## monoclinic ordered In0.625Ga0.375Te (Pm), +1% biaxial strain in the (001) plane
DFT (LDA) results
volume per atom: 27.8 Å^3/atom